Simulation summary

H at the Σ13 (431) symmetric tilt grain boundary about [-111] in bcc Mo, A = 1.01 nm² per solute / RPBE (remark: the same calculation in r2SCAN missed its lab check) / minimum segregation energy over all sites, relative to an interstitial site in bulk Mo (negative if bound): -0.73 eV
H segregant at the N-terminated Mo(110)/TiN(111) coincidence interface, interfacial solute density of one atom per 0.98 nm², 14:13 surface cells in coincidence at 0.8°, TiN side strained by 0.2% and -2.7% / RPBE (remark: not checked against measurements; an idealized interface, with no sites tried inside the TiN) / minimum segregation energy over all sites, relative to an interstitial site in bulk Mo (negative if bound): -0.69 eV
B at the Mo/SiO$_2$ coincidence phase boundary, (110) plane of Mo against the O-terminated (0001) plane of α-quartz SiO$_2$, interfacial solute density of one atom per 1.19 nm², 17:6 surface cells in coincidence at 4.7°, SiO$_2$ side strained by -0.9% and -4.3% / r²SCAN (remark: not checked against measurements; an idealized interface, with no sites tried inside the SiO2; the partner has distorted) / minimum segregation energy over all sites, relative to an interstitial site in bulk Mo (negative if bound): -1.91 eV
oxygen at the coincidence-lattice interface between Mo(110) and the Si-terminated (111) face of cubic 3C-SiC, interfacial solute density of one atom per 0.84 nm², 6:5 surface cells in coincidence at 19.5°, SiC side strained by 2.3% and 0.2% / r²SCAN (remark: not checked against measurements; an idealized interface, with no sites tried inside the SiC) / minimum segregation energy over all sites, relative to an interstitial site in bulk Mo (negative if bound): -2.41 eV
B at the coincidence interface of Mo(110) with Ru(0001), one solute atom per 1.05 nm², matched at 15:16 surface cells, rotated by 24.7°, Ru strained by 3% and 0.9% / GGA-PBEsol (remark: not checked against measurements; an idealized interface, with no sites tried inside the Ru) / minimum segregation energy over all sites, relative to an interstitial site in bulk Mo (negative if bound): -1.93 eV
B at the Mo(110)/TaN(0001) coincidence interface with N-terminated WC-type TaN, interfacial solute density of one atom per 1.05 nm², 15:14 surface cells in coincidence at 0.4°, TaN side strained by 1.4% and -0.7% / r²SCAN (remark: not checked against measurements; an idealized interface, with no sites tried inside the TaN) / minimum segregation energy over all sites, relative to an interstitial site in bulk Mo (negative if bound): -1.99 eV
B segregated to the coincidence interface between Mo(110) and body-centered cubic Ta(110), one solute per 0.63 nm² of interface, lattice-matched at 9:8 surface cells with a 19.5° twist, mismatch strain of 1.1% and 1.1% taken up by Ta / r²SCAN (remark: not checked against measurements; an idealized interface, with no sites tried inside the Ta; an atom of the conductor has entered the other material) / minimum segregation energy over all sites, relative to an interstitial site in bulk Mo (negative if bound): -1.94 eV
interfacial O in the Mo(110)/Al$_2$O$_3$(0001) coincidence interface (alpha polymorph of Al$_2$O$_3$, Al-terminated), interfacial solute density of one atom per 0.77 nm², 11:4 surface cells in coincidence at 7.1°, Al$_2$O$_3$ side strained by 2.4% and -3.9% / RPBE (remark: not checked against measurements; an idealized interface, with no sites tried inside the Al2O3; the cell's two interfaces act on each other across the thin layer) / minimum segregation energy over all sites, relative to an interstitial site in bulk Mo (negative if bound): -3.76 eV
interfacial H at coincident Mo(110)/Ti(0001), one solute per 1.05 nm² of interface, lattice-matched at 15:14 surface cells with a 0.4° twist, mismatch strain of 1.4% and -0.6% taken up by Ti / RPBE (remark: not checked against measurements; an idealized interface, with no sites tried inside the Ti; the partner has distorted) / minimum segregation energy over all sites, relative to an interstitial site in bulk Mo (negative if bound): -1.22 eV